Calculated properties

We ran r2SCAN on HSE06 geometries on In on Hf's site next to N on O's site in monoclinic HfO2 (space group P21/c) (charge -1, spin 1/2, on the O site with 3 Hf at a mean 2.08 Å, about C1 symmetry, nucleus: Hf with 6 O at 2.04 to 2.25 Å and 1 N at 2.16 Å, 2.16 Å from the atom with the most spin) (remark: this charge is never the stable one) and found that its Voronoi spin population of the atom is -0.007 electrons.
When the formation of SiH(CH2)(CH3)2 and HF from SiH(CH3)3 and a free F atom via gas-phase abstraction is calculated with collision theory for hard spheres 5 Å across (remark: not checked against measurements; no saddle was found, and the real rate may be far lower), the log10 of the upper-bound bimolecular rate constant in cm³/(molecule·s) at 100 °C (high-pressure limit) is -9.2, the log10 of the upper-bound bimolecular rate constant in cm³/(molecule·s) at 200 °C (high-pressure limit) is -9.2, the log10 of the upper-bound bimolecular rate constant in cm³/(molecule·s) at 300 °C (high-pressure limit) is -9.2 and the log10 of the upper-bound bimolecular rate constant in cm³/(molecule·s) at 400 °C (high-pressure limit) is -9.1.
We ran r2SCAN-D4/SMD//B3LYP-D4 with no outer waters and a literature proton hydration energy on the aqueous equilibrium [Hf(C2H3O2)(OH)(H2O)4]²⁺ + H2O ⇌ [Hf(C2H3O2)(OH)2(H2O)4]⁺ + H⁺ (ligand, in any protonation state: acetate) (remark: the same calculation in ωB97M-V/SMD missed its lab check; the method's mean absolute error on like measurements is 4.0 log units) and found that its −log K_a at 25 °C is 1.2.
When the gas-phase dissociative ionization e⁻ + Se(NH2)(NEt2) → Se(NEt2)⁺ + NH2 + 2 e⁻ is calculated with CCSD(T)//ωB97X-D3(BJ) (remark: not checked against measurements), the 0 K thermochemical limit for the reaction is 9.59 eV.
When the band of the Zn-C stretch of CH2 bonded to C and Zn (mixed with the Ga-O stretch of O bonded to Ga, In and Zn; one mode per cell) at the reacting site after the step O-H* + ZnEt2 → O-ZnEt* + C2H6 on amorphous InGaZnO4 surface carrying 6.9 × 10¹⁴ OH/cm² (slab model with a cell area of 1.2 nm²) is calculated with rev-vdW-DF2 (remark: not checked against measurements; one small patch, and a learned potential made the glass; the product may have lower forms), the infrared intensity per cell for polarization perpendicular to the surface is 5.7 km/mol.
When Ca on Al's site next to Sc on Al's site in wurtzite AlN (space group P63mc) (charge 0, spin 1/2, about C1 symmetry, nucleus: Sc with 5 N at 2.01 to 2.88 Å, part of the defect, 4.0 Å from the atom with the most spin) is calculated with HSE06 (remark: transition-metal guests' couplings missed their lab check), the scandium-45 isotropic hyperfine constant is -0.58 MHz and the axial ⁴⁵Sc HFC parameter b (A_∥ = A_iso + 2b) is 0.28 MHz.
We ran r2SCAN+rVV10 on a C atom (bonded to 3 H and C) of intact adsorbed EtSH on unfunctionalized (10-10) face of ZnO in the wurtzite structure (θ = 0.75 nm⁻²) (remark: at best metastable, as a reacted form is lower) and found that its C-H bond length (min) is 1.09 angstrom, its maximum C–H bond length is 1.10 angstrom, its C-C bond distance is 1.51 angstrom and its height above the topmost non-hydrogen atom of the adsorbate-free surface is 2.7 angstrom.
We ran binary-encounter-Bethe (BEB) theory on G0W0 levels//ωB97X-D3(BJ) on gaseous BH(OMe)2 (name: dimethoxyborane) (remark: not checked against measurements) and found that its total cross section for ionization by electron impact at 100 eV is 11.2 Å², its total cross section for ionization by electron impact at 200 eV is 9.23 Å², its total cross section for ionization by electron impact at 500 eV is 5.57 Å² and its total cross section for ionization by electron impact at 1000 eV is 3.42 Å².
We ran LDA on Pca2₁ HfO2 with 12.5% Al on cation sites, compensated by vacancies on 3.12% of O sites (ε = -2% (biaxial), (111) film, Hf28Al4O62 SQS supercell, uniform P reversal, oxygen moving across the cation planes via a Pbcm structure) (remark: not checked against measurements; a more distorted form of the stress-free polar phase is lower) and found that its ferroelectric switching barrier is 131.7 meV per formula unit, its energy of the switched state relative to the initial state, with the dopant sites unchanged is -2.8 meV per formula unit and its P_s = ΔP/2 along the c axis is 80.7 μC cm⁻².
We ran r2SCAN on W-for-Ni substitution at the (011) twin interface in MnP-type NiSi (lowest-energy site, one solute atom per 0.66 nm²) and found that its distance from the W solute to the nearest Si atom is 2.34 angstrom, its distance from the W solute to the nearest Ni atom is 2.70 angstrom, its Bader charge of solute W is 0.12 e and its W solute Voronoi volume is 12.9 Å³.
When a defect pair of substitutional Ta on the Zr site and substitutional Ge on the Zr site in monoclinic zirconia (space group P21/c, no. 14) (charge 0, spin 1/2, about C1 symmetry, nucleus: O with 1 Ge at 1.84 Å and 2 Zr at 2.07 to 2.17 Å, 1.84 Å from the atom with the most spin) is calculated with HSE06 (remark: this charge is never the stable one), the isotropic part of the ¹⁷O hyperfine tensor is -52.6 MHz, the anisotropic ¹⁷O hyperfine coupling constant b (A∥ = a + 2b) is -13.7 MHz, the C_Q(¹⁷O) is -3.92 MHz, the asymmetry parameter η is 0.36, the Voronoi spin population of the atom is 0.080 electrons and the l = 0 projected spin population in the atom's PAW sphere is 0.006 electrons.
We ran r2SCAN+rVV10 on a shorted capacitor of polar (Pca21) ZrO2 (111) between Ru(0001) electrodes (6 cation planes thick, hcp Ru strained to fit the film, abrupt single-domain model, polarization counted from cubic fluorite, with 1/2 H added for each outermost cation at its top interface, polarized away from the top interface) (remark: not checked against measurements) and found that its internal electric field along the film normal (positive along the polarization) is 0.9 MV/cm.
We ran binary-encounter-Bethe (BEB) theory on G0W0 levels//ωB97X-D3(BJ) on gaseous SbOF (name: fluorooxoantimony) (remark: not checked against measurements) and found that its electron-impact ionisation rate coefficient for Maxwellian electrons at kT = 2 eV is 1.1e-16 m³/s, its electron-impact ionisation rate coefficient for Maxwellian electrons at kT = 3 eV is 1.1e-15 m³/s, its electron-impact ionisation rate coefficient for Maxwellian electrons at kT = 5 eV is 7.8e-15 m³/s and its electron-impact ionisation rate coefficient for Maxwellian electrons at kT = 10 eV is 4.3e-14 m³/s.
We ran r2SCAN+rVV10 on a surface Ge atom (bonded to 3 Ge, and to O of the adsorbate; 0.6 Å below the adsorbate-free surface's top heavy atom) beside intact adsorbed acetone on bare Ge(100) slab with p(2×2) dimer buckling (θ = 0.78 nm⁻²) and found that its shortest Ge–Ge bond length is 2.45 angstrom, its longest Ge–Ge bond is 2.46 angstrom and its bond length between surface Ge and adsorbate O is 1.85 angstrom.
We ran r2SCAN+rVV10 on the removal of one surface atom as NH3(g) on GaN(0001), with NH2 on three in four of the top Ga atoms and NH3 on the rest, after adsorbing 1.0 HCl per nm² (1.05 nm² cell) (remark: not checked against measurements; a rebuilt layer, which a real surface needn't reach; an upper bound; the polar slab has an unscreened field) and found that its removal energy of the most easily removed site found, with surface species providing any ligands is 1.19 eV.
When an O atom (neighbours Ga at 1.88 Å (which has 4 O), Ga at 1.92 Å (4 O), In at 2.25 Å (5 O); H at 2.25 Å; 2.25 Å from the defect) at interstitial H (charge -1; as H on metal; nearest metals Ga at 1.7 Å, In at 1.8 Å, Ga at 2.3 Å, In at 2.8 Å and Ga at 3.6 Å) in amorphous oxide of In and Ga in the atomic ratio 1:5 is calculated with LAK ΔSCF on r2SCAN geometries (remark: not checked against measurements; a learned potential made the glass; usually not the lowest form at this charge; without the cell's charged background, about 0.2 eV higher per unit of positive charge), the XPS chemical shift ΔE_b of the O 1s level relative to its mean in the defect-free film is -0.40 eV.
When the reaction Al(iPr-amd)(C2H5)* → Al(C2H5)* + iPr-amd* on Al/Cu-terminated θ-CuAl2(101) (iPr-amd: N,N'-diisopropylacetamidinate) is calculated with rev-vdW-DF2 (remark: a much lower path may exist; DFT didn't follow the whole path), the d_TS(Al-N), breaking bond is 2.62 angstrom, the ν_imag of the transition state (magnitude, slab frozen) is 105 1/cm, the net QTAIM charge on the adsorbate in the transition state is -0.22 e and the ZPE correction to E_a,fwd is -0.01 eV.
We ran r2SCAN on Si3N4 (space group P31c) (α-Si3N4-type structure, in tension along [2-1-10], other stresses relaxed) and found that its lateral strain ε_lat parallel to [01-10] at 1% axial extension is -0.3 %, its lateral strain ε_lat parallel to [01-10] at 2.5% axial extension is -0.7 %, its lateral strain ε_lat parallel to [01-10] at 5% axial extension is -1.5 %, its lateral strain ε_lat parallel to [01-10] at 7.5% axial extension is -2.2 %, its lateral strain ε_lat parallel to [01-10] at 10% axial extension is -3.0 % and its lateral strain ε_lat parallel to [01-10] at 12.5% axial extension is -3.7 %.
We ran PBEsol on HSE06 geometries on substitutional Hg on the Mg site in rock-salt magnesium oxide (charge -1, spin 1/2, about Oh symmetry, nucleus: Mg with 6 O at 2.10 to 2.13 Å, 2.97 Å from the atom with the most spin, mean of 12 alike) (remark: the isotropic part lacks core polarization) and found that its ²⁵Mg Fermi contact term a_iso is -2.21 MHz and its anisotropic ²⁵Mg hyperfine coupling constant b (A∥ = a + 2b) is -0.10 MHz.
We ran harmonic transition-state theory on rev-vdW-DF2 on the reaction Ru(cymene)(tmm)* → Ru(cyclo[C(CH(CH3)2)CHCHC(CH2)CHCH])(tmm)* + H* on Ru(0001) precovered with 7.5 O per nm² (1.59 nm² cell, cymene: p-cymene, tmm: trimethylenemethane) (remark: this method missed its lab check on clean surfaces' barriers; the barrier may be too high, as the path starts above the reactants' lowest state; any barrier to entering the layer is left out; may be too fast, as any rise to the separated fragments isn't counted) and found that its log10 of the probability of reaction per impinging gas molecule at 300 °C, provided the layer does not block it is 0.0.
We ran PBEsol ΔSCF on HSE06 geometries on a Si atom (bonded to 1 O at 1.62 Å and 3 Si at 2.31 to 2.32 Å; bonded to the added O; 8.7 Å into the Si from the other interface) at interstitial O (charge 0; 8.1 Å into the Si from the interface) in a stack of SiO2/Si(001) under 1.5% biaxial compressive strain (remark: atoms' shifts narrowly missed their lab check; one small model of the interface; the frozen core made Si's shifts 12% too large in test molecules) and found that its Si 2p core-level shift relative to the mean binding energy inside defect-free Si is 0.50 eV, its initial-state part of ΔE_B(Si 2p) w.r.t. the mean E_B of interior sites in the Si with the defect absent is 0.23 eV and its core-hole relaxation contribution to the Si 2p photoelectron binding-energy shift, with zero at the mean line inside the defect-free silicon is 0.27 eV.
We ran r2SCAN+rVV10 on a vacuum-separated Hf0.5Zr0.5O2 (011) slab containing 8 cation planes and constructed from the non-centrosymmetric orthorhombic structure (space group Pca2_1) (polarization along the c axis, alternating Hf/Zr layers, bare surfaces) (remark: the same calculation in HSE06 missed its lab check; it may have no barrier to the lower form; only metastable; the k-mesh can miss a band edge) and found that its ionization energy from the bulk VBM at the positive polar surface is 5.38 eV and its E_vac − E_VBM(bulk) at the negative polar surface is 7.12 eV.
When a bilayer of GaSe-type GaInS2 (S-In-Ga-S from the bottom) on GaSe-type GaInS2 (S-Ga-In-S from the bottom) in AbbA BccB stacking (stacking written from the bottom layer up, anion sites capitalized) is calculated with LDA (remark: not checked against measurements), the E_VBM − E_vac (top side) is -5.978 eV and the CBM vs. vacuum (top surface) is -4.429 eV.
We ran PBEsol (partly with r2SCAN force constants) + T-matrix and Boltzmann transport on substitutional Pd on the C site in 4H-silicon carbide (4H phase, 1×10^20 cm^-3 neutral defects on hexagonal C sites, relaxation time approximation at 300 K) (remark: the same calculation in r2SCAN missed its lab check; from a small supercell, whose images affect the defect strongly) and found that its phonon frequency at 50% thermal conductivity accumulation is 2.6 THz and its MFP at the 50% point of the phonon thermal conductivity accumulation function is 430 nm.